Calculated properties

At the r²SCAN level, MgPd4Pt (Cmmm) shows a Drude plasma frequency of 4.44 eV, a square root of the mean-square Fermi velocity of 3.25 ×10⁵ m/s, a bulk resistivity × electron mean free path of 10.4 ×10⁻¹⁶ Ω m², a smallest intraband plasma frequency of 4.06 eV, a largest intraband plasma frequency of 4.67 eV and a ρλ product along the best axis of 9.39 ×10⁻¹⁶ Ω m².
At the r2SCAN+rVV10 level, triclinic C13H11Cl2NO2S (#2) shows a first-order pressure coefficient of the electronic gap of -120 meV/GPa, a theoretical band-gap deformation potential dE_g/d ln V of 1.37 eV, a theoretical V(∂Eg^dir/∂V) of 1.35 eV and a bulk modulus of elasticity of 11.5 GPa.
At the r²SCAN level, URu3B2 (P6/mmm) shows a stiffness coefficient c11 of 464 GPa, a stiffness coefficient c12 of 151 GPa, a stiffness coefficient c13 of 141 GPa, a stiffness coefficient c33 of 470 GPa and a stiffness coefficient c44 of 123 GPa.
According to HSE, monoclinic MnBiCa2O6 (#12) has a theoretical minimum vertical gap between the valence and conduction bands of 1.82 eV.
According to r²SCAN, tetragonal AlCo2Nb2Sb (#122) has a Bader partial charge averaged over Nb sites of 1.10 e, a Bader partial charge averaged over Co sites of -1.71 e, a Bader partial charge averaged over Al sites of 1.58 e and a Bader partial charge averaged over Sb sites of -0.36 e.
At the r²SCAN level, tetragonal In3Pd4MgBa2 (#115) shows a N_5d(EF) of Ba in states/(eV·Ba atom) of 0.60, a N_4d(EF) of Pd in states/(eV·Pd atom) of 0.21, a N_5s(EF) of In in states/(eV·In atom) of 0.082 and a N_5p(EF) of In in states/(eV·In atom) of 0.81.
According to r²SCAN, orthorhombic AuPt2Mg8 (#71) has a heat of formation of -0.56 eV/atom.
According to r²SCAN, ScMg5Rh6 (Cmmm) has an optical dielectric constant (real part, 633 nm) of -3.7 and an imaginary part of the dielectric constant at a wavelength of 633 nm of 14.
According to r²SCAN, orthorhombic Al2Ba3Si2 (#71) has a DOS at the Fermi level of 0.39 per eV per atom.
According to r²SCAN, the 99Ru Mössbauer spectrum of HfFeRuAl (F-43m) has a Ru isomer shift relative to Ru metal of -0.20 mm/s, a nuclear quadrupole coupling constant of ruthenium of 0.01 mm/s, an electric field gradient (EFG) Vzz at ruthenium nuclei of 0.077 ×10²¹ V/m² and an asymmetry parameter of the electric field gradient at Ru of 0.00.
At the r²SCAN level, cubic InCaF6 (#225) shows a calculated density of 2.78 g/cm^3.
According to r2SCAN+U+rVV10, tetragonal NiRb2Br5 (#107) has an average electron effective mass of 1.60 mₑ.